Calculated properties

Rh2LaBaGe2 (space group No. 99) was studied in PBEsol, where its B_0 equals 46 GPa.

Within LDA, La3SbBi2 (space group No. 164) is found to have a B_0 of 58 GPa.